compound; space group; case; theory; remark; result
cubic In2O3; -; platinum-for-indium substitution (Pt_In), In site with S6 symmetry, charge state +1, free-carrier scattering neglected, defect concentration 1 × 10²⁰ cm⁻³; HSE06 (partly with r²SCAN force constants) + T-matrix and Boltzmann transport; the same calculation in r2SCAN missed its lab check on dopants that give free carriers; κ_lat at 300 K with the defects modeled as pure mass disorder 11.9 W/(m·K)
4H-SiC; P6_3mc, no. 186; zinc-for-carbon substitution (Zn_C), 4H phase, 1×10²⁰ defects/cm³ on C h sites, +1 charge state, spin moment 3 μ_B each, excluding scattering by free carriers, isotropic average; PBEsol (partly with r²SCAN force constants) + T-matrix and Boltzmann transport; "the same calculation in r2SCAN missed its lab check on dopants that give free carriers; the defect's scattering is probably a little low; leaves out scattering by the defect's spin or reorientation; from a small supercell, whose images affect the defect strongly"; phonon thermal conductivity at 300 K with defect-induced force-constant changes but no mass difference 208 W/(m·K)
cubic GaP; -; interstitial silicon (Si_i), defects of charge +2 at 1 × 10²⁰ cm⁻³, no scattering by free electrons or holes; PBEsol (partly with r²SCAN force constants) + T-matrix and Boltzmann transport; "the same calculation in r2SCAN missed its lab check on dopants that give free carriers; the defect's scattering is probably a little low; from a small supercell, whose images affect the defect strongly"; lattice thermal conductivity at 300 K with defect scattering from force-constant changes only (defect mass neglected) 53.9 W/(m·K)
monoclinic ZrO2; P2_1/c, no. 14; interstitial hydrogen (H_i), charge state +1, free-carrier scattering neglected, defect concentration 1×10²⁰ cm⁻³, lattice parameters a < b < c; HSE06 (partly with r²SCAN force constants) + T-matrix and Boltzmann transport; "the same calculation in r2SCAN missed its lab check on dopants that give free carriers; the defect's scattering is probably a little low; the host's anharmonic force constants fit less well than usual"; "κ_L along a at 300 K 10.4 W/(m·K); κ_L along b at 300 K 12.5 W/(m·K); lattice thermal conductivity κ_L along c* at 300 K 9.23 W/(m·K)"
beta-Si3N4; -; phosphorus-for-nitrogen substitution (P_N), 6h N site, charge +1, 1 unpaired electron, no free-carrier scattering, averaged over directions; r²SCAN + T-matrix and Boltzmann transport; "this method missed its lab check on dopants that give free carriers; the defect's scattering is probably a little low; leaves out scattering by the defect's spin or reorientation; rough, as it's largely extrapolated to long waves; this method makes the pure crystal's conductivity far too high"; κ_L at 300 K with 1 × 10²¹ defects/cm³ 27.5 W/(m·K)
diamond (C); -; interstitial manganese (Mn_i), defects of charge +1, ignoring scattering from mobile carriers; r²SCAN + T-matrix and Boltzmann transport; "this method missed its lab check on dopants that give free carriers; rough, as it's largely extrapolated to long waves; rough, as a distortion around the defect is nearly unstable"; κ_L at 300 K with 1 × 10²¹ defects/cm³ 88.7 W/(m·K)
α-Al2O3; R-3c; Fe on Al's site, charge +2, 3 unpaired electrons, no free-carrier scattering, averaged over directions; r²SCAN + T-matrix and Boltzmann transport; "this method missed its lab check on dopants that give free carriers; the defect's scattering is probably a little low; leaves out scattering by the defect's spin or reorientation"; "κ_L at 300 K with 1 × 10¹⁷ defects/cm³ 39.5 W/(m·K); lattice thermal conductivity at 300 K for a defect concentration of 1 × 10¹⁸ cm⁻³ 39.4 W/(m·K); lattice thermal conductivity at 300 K for a defect concentration of 1 × 10¹⁹ cm⁻³ 38.7 W/(m·K); lattice contribution to the thermal conductivity at 300 K with 1 × 10²⁰ defects per cm³ 33.7 W/(m·K); κ_L at 300 K with 1 × 10²¹ defects/cm³ 20.5 W/(m·K)"
w-AlN; -; tin-for-aluminum substitution (Sn_Al), defects of charge -1, no scattering by free electrons or holes, mean over crystal directions; r²SCAN + T-matrix and Boltzmann transport; "this method missed its lab check on dopants that give free carriers; the defect's scattering is probably a little low; rough, as it's largely extrapolated to long waves"; κ_L at 300 K with 1 × 10²¹ defects/cm³ 24.4 W/(m·K)
cubic BN; -; interstitial hydrogen (H_i), defects of charge +1 at 1 × 10²⁰ cm⁻³, no scattering by free electrons or holes; r²SCAN + T-matrix and Boltzmann transport; "this method missed its lab check on dopants that give free carriers; the defect's scattering is probably a little low; rough, as an atom is too loosely held to be harmonic"; lattice thermal conductivity at 300 K with defect scattering from force-constant changes only (defect mass neglected) 466 W/(m·K)
zinc-blende GaAs; -; molybdenum-for-gallium substitution (Mo_Ga), defects of charge -1 at 1 × 10²⁰ cm⁻³, no scattering by free electrons or holes; HSE06 (partly with r²SCAN force constants) + T-matrix and Boltzmann transport; "the same calculation in r2SCAN missed its lab check on dopants that give free carriers; the change in the bonds probably reaches beyond the atoms calculated; from a small supercell, whose images affect the defect strongly"; κ_lat at 300 K with the defects modeled as pure mass disorder 43.1 W/(m·K)
cubic AlAs; -; iron-for-aluminum substitution (Fe_Al), defect density 1e20 cm-3, -1 charge state, 4 unpaired spins, electron-phonon scattering not included; r²SCAN + T-matrix and Boltzmann transport; "this method missed its lab check on dopants that give free carriers; the defect's scattering is probably a little low; leaves out scattering by the defect's spin or reorientation"; "phonon thermal conductivity at 300 K with mean free paths limited to 20 nm by boundary scattering 7.43 W/(m·K); phonon thermal conductivity at 300 K with mean free paths limited to 100 nm by boundary scattering 16.4 W/(m·K); phonon thermal conductivity at 300 K with mean free paths limited to 1000 nm by boundary scattering 31.6 W/(m·K)"
zinc-blende Ge0.5Si0.5; F-43m, no. 216; boron-for-germanium substitution (B_Ge), modeled as ordered, q = -1 defects at 1E20/cm³, no phonon scattering by electrons or holes; HSE06 (partly with r²SCAN force constants) + T-matrix and Boltzmann transport; "the same calculation in r2SCAN missed its lab check on dopants that give free carriers; the real, disordered material conducts heat much less well"; "κ_lat at 300 K with the defects modeled as pure mass disorder 87.0 W/(m·K); phonon thermal conductivity at 300 K with defect-induced force-constant changes but no mass difference 103 W/(m·K)"